With PBE0-D3(BJ)//ωB97X-D3(BJ), we obtain for the gas-phase dissociative electron attachment e⁻ + Ir(OMe)2 → Ir(OMe)⁻ + OCH3 (remark: not checked against measurements; a ground state's spin is unsure) a 0 K thermochemical limit for the reaction of 2.19 eV.